Simulation summary

r2SCAN+rVV10 run on Ba3InS4Cl in I4/mcm, #140 finished: E_form = -2.1 eV/atom
SCAN run on CsErZnTe3 in Cmcm, #63 finished: E_form = -1.2 eV/atom